DFT results

SiHCl3 adsorbed on Si-terminated tetragonal MoSi2(112) precovered with 4.0 PF3 per nm², 1.24 nm² cell by rev-vdW-DF2 (remark: an adsorbed state may be short-lived; the layer has a lower arrangement that the search missed; the search may have missed a lower arrangement of the layer) -> longest Cl-Si bond length within the adsorbate 2.06 Å, Si-H bond length within the adsorbate 1.47 Å